LiYSi (P-62m) by r²SCAN => volume 20 Å³/atom
sodium thallium fluoride (Na$_3$TlF$_6$) (R3) by r2SCAN+rVV10 => lowest optical vibration at Γ 125 cm⁻¹, highest vibration at Γ, with the longitudinal shift 469 cm⁻¹